Calculated properties

DFT-PBEsol predicts that GeSi3O8 (P312) (P312 order with 38% unlike pairs) has a ρ of 2.414 g cm⁻³, an average distance from each atom to its closest neighbor of 1.630 angstrom, an a-axis length of 5.084 angstrom and a c of 17.51 angstrom.